PBE predicts that Y3H4O2 [I4/mmm] has a total magnetic moment per atom of 0.00 μB per atom.
r²SCAN+rVV10 predicts that MgLi2I4 [I-42m, tetragonal] has a total magnetic moment per atom of 0.00 μB per atom.
r2SCAN gives LiCa3SnSb [Pmc21] a total magnetic moment per atom of 0.00 μB per atom.
r²SCAN+rVV10 gives Cu4Na3S4 [P2/m, monoclinic] a total magnetic moment per atom of 0.00 μB per atom.
r2SCAN predicts that Sc2TcAl [Fm-3m] has a total magnetic moment per atom of 0.00 μB per atom.
r²SCAN+rVV10 predicts that W4RbS8 [P-6m2, hexagonal] has a total magnetic moment per atom of 0.00 μB per atom.
r²SCAN+rVV10 predicts that PtTl2SiSe4 [I4/mcm, tetragonal] has a total magnetic moment per atom of 0.00 μB per atom.
r2SCAN predicts that Ti2NdLiO6 [Pbcm, orthorhombic] (remark: 4f moments left out) has a total magnetic moment per atom of 0.00 μB per atom.
r2SCAN predicts that Mo2B3 [P6_3/mmc, hexagonal] has a total magnetic moment per atom of 0.00 μB per atom.
r2SCAN gives CaZrN2 [R-3m] a total magnetic moment per atom of 0.00 μB per atom.
r²SCAN+rVV10 predicts that NiSeI [Pmmn, orthorhombic] has a total magnetic moment per atom of 0.00 μB per atom.
r2SCAN gives CeMgNi3Cu [R3m] (remark: the magnetic order is undecided) a total magnetic moment per atom of 0.05 μB per atom.
r²SCAN+rVV10 gives ZnCsP [P4/nmm, tetragonal] a total magnetic moment per atom of 0.00 μB per atom.
r2SCAN predicts that Rb6Te2O3F2 [Cm, monoclinic] has a total magnetic moment per atom of 0.00 μB per atom.
r2SCAN predicts that Sn2Th [Cmcm, orthorhombic] has a total magnetic moment per atom of 0.00 μB per atom.
PBE predicts that Zn2NaGe2 [I4/mmm, tetragonal] has a total magnetic moment per atom of 0.00 μB per atom.
r²SCAN+rVV10 gives SbC2H2I3 [P4/mmm] a total magnetic moment per atom of 0.00 μB per atom.
r2SCAN predicts that Ag2MgCa [Fm-3m, cubic] has a total magnetic moment per atom of 0.00 μB per atom.
r²SCAN+rVV10 predicts that ErSeI [Pmmn, orthorhombic] (remark: 4f moments left out) has a total magnetic moment per atom of 0.00 μB per atom.
r2SCAN gives Ni2Ho2LiB6 [Cmmm, orthorhombic] (remark: 4f moments left out) a total magnetic moment per atom of 0.00 μB per atom.
r2SCAN predicts that Ru2FeNb [P4/mmm, tetragonal] has a total magnetic moment per atom of 0.00 μB per atom.
r2SCAN predicts that ZnTc2Ti3Zr2 [P4/mmm, tetragonal] has a total magnetic moment per atom of 0.00 μB per atom.
r2SCAN predicts that ZnMoO3(TeO3) [R3] has a total magnetic moment per atom of 0.00 μB per atom.
r²SCAN+rVV10 gives Hf5Si3N [P6_3/mcm, hexagonal] a total magnetic moment per atom of 0.00 μB per atom.
r2SCAN predicts that Li3NaI4 [Pca2_1, orthorhombic] has a total magnetic moment per atom of 0.00 μB per atom.
r2SCAN gives W2NaO6 [Fm-3m, cubic] a total magnetic moment per atom of 0.00 μB per atom.
r²SCAN+rVV10 gives PbSnS2 [P4/mmm] a total magnetic moment per atom of 0.00 μB per atom.
r²SCAN+D4 predicts that RhI2Br [C2/m] has a total magnetic moment per atom of 0.00 μB per atom.
r2SCAN gives Co8S9Cl60 [C2, monoclinic] a total magnetic moment per atom of 0.00 μB per atom.
r2SCAN gives Ti7C [R3m] a total magnetic moment per atom of 0.00 μB per atom.
PBEsol predicts that ZrHfN2 [R-3m, rhombohedral] has a total magnetic moment per atom of 0.00 μB per atom.
r2SCAN gives Al5IrMg3 [P-62m, hexagonal] a total magnetic moment per atom of 0.00 μB per atom.